{"formula": "HfZrTiNi2Pd2As4", "sg": "Pm", "xc": "r2SCAN", "shear modulus [GPa]": 63.3, "Young's modulus E [GPa]": 165, "lateral contraction ratio ν": 0.31, "ρ [g/cm³]": 8.70, "hydrostatic bulk modulus [GPa]": 142, "universal anisotropy index A^U": 0.18}
{"formula": "Sr2CoB10", "sg": "Pbam, No. 55", "xc": "r2SCAN", "shear modulus [GPa]": 144, "Young's modulus E [GPa]": 333, "lateral contraction ratio ν": 0.15, "ρ [g/cm³]": 4.15, "hydrostatic bulk modulus [GPa]": 160, "universal anisotropy index A^U": 0.20}
{"formula": "Sr5Ge2Te2", "sg": "Cmce, No. 64", "xc": "r²SCAN+rVV10", "shear modulus [GPa]": 25.9, "Young's modulus E [GPa]": 63.5, "lateral contraction ratio ν": 0.22, "ρ [g/cm³]": 4.74, "hydrostatic bulk modulus [GPa]": 38.4, "universal anisotropy index A^U": 0.16}
{"formula": "YRh2Zn", "sg": "P4/mmm, No. 123", "xc": "r2SCAN", "shear modulus [GPa]": 55.6, "Young's modulus E [GPa]": 148, "lateral contraction ratio ν": 0.33, "ρ [g/cm³]": 9.19, "hydrostatic bulk modulus [GPa]": 142, "universal anisotropy index A^U": 0.64}
{"formula": "MoPd4Pt4", "sg": "I4/mmm, No. 139", "xc": "r2SCAN", "shear modulus [GPa]": 82.0, "Young's modulus E [GPa]": 221, "lateral contraction ratio ν": 0.35, "ρ [g/cm³]": 16, "hydrostatic bulk modulus [GPa]": 244, "universal anisotropy index A^U": 0.52}
{"formula": "BaAg2Zn4", "sg": "I4/mmm, No. 139", "xc": "r2SCAN", "shear modulus [GPa]": 28.5, "Young's modulus E [GPa]": 74.3, "lateral contraction ratio ν": 0.30, "ρ [g/cm³]": 7.54, "hydrostatic bulk modulus [GPa]": 62.7, "universal anisotropy index A^U": 0.80}
{"formula": "C26H36N4O8Zn", "sg": "P-1", "xc": "r²SCAN+rVV10", "shear modulus [GPa]": 6.2, "Young's modulus E [GPa]": 16.3, "lateral contraction ratio ν": 0.31, "ρ [g/cm³]": 1.54, "hydrostatic bulk modulus [GPa]": 10.7, "universal anisotropy index A^U": 6.8}
{"formula": "C4H10ClNO", "sg": "P-1, No. 2", "xc": "r²SCAN+rVV10", "shear modulus [GPa]": 6.1, "Young's modulus E [GPa]": 16.0, "lateral contraction ratio ν": 0.32, "ρ [g/cm³]": 1.38, "hydrostatic bulk modulus [GPa]": 12.6, "universal anisotropy index A^U": 2.6}
{"formula": "Ni2VTeSe2", "sg": "P2_1/m, No. 11", "xc": "r²SCAN+rVV10", "shear modulus [GPa]": 19.6, "Young's modulus E [GPa]": 48.7, "lateral contraction ratio ν": 0.25, "ρ [g/cm³]": 6.23, "hydrostatic bulk modulus [GPa]": 25.7, "universal anisotropy index A^U": 5.2}
{"formula": "Cd4GeS6", "sg": "Cc, No. 9", "xc": "r2SCAN", "shear modulus [GPa]": 18.9, "Young's modulus E [GPa]": 49.0, "lateral contraction ratio ν": 0.30, "ρ [g/cm³]": 4.53, "hydrostatic bulk modulus [GPa]": 40.2, "universal anisotropy index A^U": 0.06, "expt.": "density = 4.7 g/cm³ (monoclinic)"}
{"formula": "hexagonal CsCdBr3", "xc": "r²SCAN+rVV10", "shear modulus [GPa]": 5.3, "Young's modulus E [GPa]": 14.5, "lateral contraction ratio ν": 0.36, "ρ [g/cm³]": 4.79, "hydrostatic bulk modulus [GPa]": 17.9, "universal anisotropy index A^U": 9.5, "expt.": "shear modulus = 4.5 GPa (G44 = G55, approximate), density = 4.77 g/cm³ (hexagonal)"}
{"formula": "La2MnAlO6", "sg": "P4/mmm, No. 123", "xc": "r²SCAN+U", "shear modulus [GPa]": 109, "Young's modulus E [GPa]": 277, "lateral contraction ratio ν": 0.27, "ρ [g/cm³]": 6.63, "hydrostatic bulk modulus [GPa]": 199, "universal anisotropy index A^U": 0.18}
{"formula": "Eu2Zn2P3", "sg": "C2/m, No. 12", "xc": "r2SCAN", "shear modulus [GPa]": 45.7, "Young's modulus E [GPa]": 112, "lateral contraction ratio ν": 0.22, "ρ [g/cm³]": 6.04, "hydrostatic bulk modulus [GPa]": 66.1, "universal anisotropy index A^U": 0.19}
{"formula": "Nb3Ru3Pd2", "sg": "Pmmm, No. 47", "xc": "r2SCAN", "shear modulus [GPa]": 102, "Young's modulus E [GPa]": 269, "lateral contraction ratio ν": 0.31, "ρ [g/cm³]": 10.8, "hydrostatic bulk modulus [GPa]": 238, "universal anisotropy index A^U": 0.40}
{"formula": "CaMgP2O7", "sg": "P-1, No. 2", "xc": "r2SCAN", "shear modulus [GPa]": 47.0, "Young's modulus E [GPa]": 118, "lateral contraction ratio ν": 0.25, "ρ [g/cm³]": 3.14, "hydrostatic bulk modulus [GPa]": 71.3, "universal anisotropy index A^U": 1.4}
{"formula": "orthorhombic MgAlB14", "xc": "r2SCAN", "shear modulus [GPa]": 200, "Young's modulus E [GPa]": 454, "lateral contraction ratio ν": 0.14, "ρ [g/cm³]": 2.73, "hydrostatic bulk modulus [GPa]": 207, "universal anisotropy index A^U": 0.14, "expt.": "shear modulus = 160 GPa (ultrasonic), Young's modulus = 396 GPa (orthorhombic, polycrystal, flexure with strain gages), Poisson's ratio = 0.17 (ultrasonic), density = 2.6 g/cm³ (nominal composition, metal sites partly occupied), bulk modulus = 190 GPa (ultrasonic)"}